Calculations on C on O's site next to N on O's site in HfZrO4 (Pc) (polar orthorhombic phase, Hf and Zr in alternate (001) planes, charge -1, on the O site with 2 Hf at 2.12 to 2.24 Å and 2 Zr at 2.15 to 2.26 Å and the O site with 2 Zr at 2.04 to 2.16 Å and 1 Hf at 2.13 Å, atom: C with 1 N at 1.52 Å, 4 Zr at 2.21 to 2.88 Å and 2 Hf at 2.31 to 2.90 Å, part of the defect) with PBEsol ΔSCF on r2SCAN geometries (remark: such values missed their lab check) yield a C 1s core-level shift with respect to C_O in the -2 charge state of 2.25 eV.

Calculations on gaseous BCl(NH2)⁻ (singlet, anion of: amidochloroboron) with ωB97X-D3(BJ) yield a B partial atomic charge (Hirshfeld) of -0.43 e, a Cl partial atomic charge (Hirshfeld) of -0.38 e and a Hirshfeld charge of the amido ligand of -0.19 e.

With rev-vdW-DF2, we obtain for single Mo atom on free-standing monolayer 1H-TaS2 with a single Ta vacancy (adsorbed state, relaxed) a Bader partial charge of molybdenum of 1.10 e, a Hirshfeld spin moment of Mo of 0.00 μB, a total magnetization of 0 μB, a shortest Mo-S distance of 2.46 Å and a shortest Mo-Ta distance of 3.23 Å.

With HSE06 (partly with r2SCAN force constants) + T-matrix and Boltzmann transport, we obtain for a Zr dopant on a Ga site (Zr_Ga) in β-Ga2O3 (Ga_oct site, charge state +1, n_def = 1 × 10²⁰ cm⁻³, scattering by free carriers not included) (remark: the same calculation in r2SCAN missed its lab check on dopants that give free carriers; the defect's scattering is probably a little low; the longest shear waves are probably too slow) a mean phonon-defect scattering rate at 1 THz (force-constant perturbation only) of 0.10 ns⁻¹.

With transition-state theory on RPBE with PBEsol's prefactor, we obtain for a single Ru adatom on Ru(0001) with Ag in a quarter of its top layer (remark: not checked against measurements; the added element's arrangement is assumed; the prefactor is assumed, and may be tenfold off) an exchange rate per path with a surface atom at 25 °C of 5e-17 s⁻¹, an exchange rate per path with a surface atom at 100 °C of 3.4e-11 s⁻¹, an exchange rate per path with a surface atom at 250 °C of 0.00015 s⁻¹ and an exchange rate per path with a surface atom at 400 °C of 0.73 s⁻¹.

Calculations on the reaction Ru(EtCp)2 → C14H17Ru* + H* (by C-H scission, and then H2O leaves to the gas; Ru(EtCp)2 = bis(ethylcyclopentadienyl)ruthenium) at a full inhibitor layer of aniline (bound by aniline + OH* → C6H6N* + H2O; 3.6 per nm²), less one molecule per cell, on wurtzite CoO(0001) with 5.7 bridging OH per nm² (a model of cobalt's native oxide) (1.40 nm² cell) with rev-vdW-DF2//r2SCAN+rVV10 (remark: not checked against measurements; other bonds change too; the reference layer relaxed to a lower form; this method nearly closes the oxide's gap) yield a ΔEr for forming the adsorbed products from the non-interacting reactants of 0.71 eV and a ΔE, separated reactants → separated products of 1.73 eV.

With rev-vdW-DF2, we obtain for the (CH3)3CN/MoSi2(110) adlayer (tetragonal, Mo/Si-terminated substrate) (surface cell area 1.25 nm²) (remark: not checked against measurements; a forced packing, past saturation) a coverage-dependent average formation energy per adsorbate, θ = 4.0 nm⁻², relative to CH4, NH3 and H2 in the gas phase of 2.27 eV.

With PBEsol, we obtain for P42/nmc-phase Hf0.5Zr0.5O2 whose cation sites are 6.25% La and whose O sites are 1.56% vacant, the vacancies compensating the dopant (coherent with the (111) plane of the polar phase at -2% biaxial strain, in its own most stable orientation, one SQS supercell (Hf15Zr15La2O63)) (remark: not checked against measurements; the tetragonal cell is distorted, and is tetragonal only on average) a mean high-frequency relative permittivity of 5.22.

Calculations on the gas-phase dissociation Mg(OH)(OiPr)⁺ → Mg(OiPr)⁺ (rearranged) + OH with ωB97M-V//ωB97X-D3(BJ) (remark: not checked against measurements) yield a reaction energy for dissociation at 0 K of 2.80 eV.

Calculations on a surface Mo atom (bonded to O and 10 Mo, and to O of the adsorbate; 1.1 Å below the adsorbate-free surface's top heavy atom) beside reacted AlMe2(OiPr) (split into C4H10AlO (on Mo and O) and CH3 (on Mo)) on 0.5 ML O(3-fold hollow)/Mo(110)-(2×1) (coverage = 0.89/nm2) with RPBE ΔSCF on r2SCAN+rVV10 geometries (remark: its lab check passed, but had no case like this; other products may be lower) yield an EB(Mo 3d5/2) (EF = 0, calibrated to one experimental line) of 227.95 eV and a Mo 3d5/2 BE shift from the substrate signal of 0.06 eV.

With r2SCAN, we obtain for an O atom (bonded to 1 Ga and 3 Zn; to 1 Ga and 2 Zn without the defect; 3.93 Å from the defect) at an O vacancy (charge +2; the missing O was bonded to 4 Zn; nearest metals Zn at 1.9 Å, Zn at 2.4 Å, Zn at 2.7 Å, Zn at 2.8 Å and Ga at 3.1 Å) in amorphous ternary oxide containing gallium and zinc in a mole ratio of 1 to 5 (remark: not checked against measurements; a learned potential made the glass; includes a lasting rearrangement of the glass; without the cell's charged background, about 0.2 eV higher per unit of positive charge; with the core hole its sign may differ) an initial-state O 1s core-level binding energy shift relative to the O average in the defect-free film of 0.09 eV and an initial-state O 1s core-level binding energy shift relative to the same atom in the defect-free structure of 0.12 eV.

With CCSD(T)//ωB97X-D3(BJ), we obtain for the appearance of Br⁺ from gaseous GeBrI2 under electron impact (co-products: GeI2 + 2 e⁻) (remark: not checked against measurements) a thermochemical reaction threshold ΔE(0 K) of 13.28 eV.

Calculations on gaseous SnCl3Br (name: bromotrichlorotin) with r2SCAN-D4//ωB97X-D3(BJ) (remark: not checked against measurements) yield a VIE of 10.84 eV, an adiabatic ionization energy (AIE) of 10.62 eV, an EA_vert of 1.47 eV, an electron affinity (adiabatic) of 2.66 eV and an anion vertical detachment energy of 3.63 eV.

Calculations on the second transition state in the aqueous cleavage of the Si-F bond of Si(OH)2F-F by acid hydrolysis with H3O⁺ (3 further explicit waters, etchant at 1 mol/L, associative path; at this point: 2 H transfers) with B3LYP-D4/C-PCM yield an internuclear distance of the scissile Si–F bond to the leaving group of 1.749 Å and an imaginary frequency (absolute value) of 654 cm⁻¹.

With RPBE on rescaled r2SCAN geometries, we obtain for a free-standing 1.87 nm thick (110) film of Ta (Im-3m) (8 atomic layers) (remark: this method missed its lab check on elements' work functions) a WF of 4.60 eV.

Calculations on NF3 precursor or reactant on an unpassivated monoclinic HfO2(-111) surface (associative (non-dissociative) adsorption at 0.76 nm⁻²) with RPBE-D3//r2SCAN+rVV10 (remark: not checked against measurements; at best metastable, as a reacted form is lower in r2SCAN+rVV10) yield an Ead (negative values indicate attraction to the surface) of -0.20 eV.